Computed values

triclinic Au2AgLiBr8 (P-1) by PBE+D3(BJ) -> E_form -0.62 eV/atom
TiS2 (P-3m1) by LDA -> bulk modulus B 56 GPa; vs measured: bulk modulus = 45.9 GPa
hexagonal La2O3 (P-3m1), -3% biaxial strain in the (0001) plane by r²SCAN -> calculated E_g^dir 4.401 eV; vs measured: La2O3 (C-form, Ia-3): optical gap = 5.6 eV (film, onset of strong absorption, UV absorption edge)
orthorhombic ordered Hf0.5Ti0.5O2 (Pmmm), biaxially strained by +1% in the (001) plane by r²SCAN -> calculated band gap E_g 2.24 eV; vs measured: Hf0.5Ti0.5O2 (orthorhombic, Pbcn): optical gap = 3.42 eV (film, annealed, indirect allowed transition, XPS Hf:Ti 0.38:0.62, optical absorption)